{"formula": "hydroxylated m-HfO2(-111) slab with 2.3 singly coordinated and 2.3 bridge-bonded OH groups per nm² of surface", "case": "surface Hf atom (bonded to 6 O, and to N of the adsorbate; 1.5 Å below the adsorbate-free surface's top heavy atom) beside the adsorbed product of the step O-Ta(NtBu)(NEt2)2* + H2O → O-Ta(NtBu)(NEt2)(OH)* + HNEt2 (earlier: Ta(NtBu)(NEt2)3 binds at O-H and loses NEt2 as HNEt2), coverage 0.76 per nm²", "xc": "r2SCAN ΔSCF on r2SCAN+rVV10 geometries", "remark": "its lab check passed, but had no case like this; the product may have lower forms; less sure for a transition metal in a compound", "core-level Hf 4f7/2 binding-energy shift (relative to the substrate's own line) [eV]": -0.10, "initial-state part of the Hf 4f7/2 shift (relative to the substrate's own line) [eV]": -0.06, "final-state (screening) part of the Hf 4f7/2 shift (relative to the substrate's own line) [eV]": -0.04}